## HfZrSiGeTe₈, freestanding sheet
HSE06@PBE results
computed bandgap energy: 1.4 eV

## HfTiSe4 (space group P21/m)
MACE-MPA-0 (machine-learned potential) results
remark: without LO-TO splitting
highest-frequency Γ mode without LO–TO splitting: 216 cm^-1

## Co2PAsSe6 (space group Cm)
rev-vdW-DF2 results
atomic volume: 21 A^3/atom

## TiTaAl₂ (space group No. 123)
PET-OMat-S (machine-learned potential) results
wavenumber of the lowest-lying optical phonon at the Brillouin zone centre (negative if imaginary): 128.0 cm^-1

## TiTaO₄ (space group No. 65)
DFT (PBEsol) results
magnetic moment: 0.1 μB/atom

## Mg3CdSnSiO8 (space group R3m)
MACE-MPA-0 (machine-learned potential) results
atomic volume: 11 A^3/atom

## GaN (space group P63/mmc), at 1.5 GPa
LDA (VWN) results
computed bandgap energy: 1.2 eV
measured: GaN (wurtzite, P63mc) at ambient pressure: band gap 3.44 eV (300 K)

## tetragonal GeO₂, biaxially strained by +1% in the (001) plane
GW (G0W0@PBE) results
computed Eg^dir: 3.503 eV
measured: unstrained GeO2 (rutile, P42/mnm): band gap 4.68 eV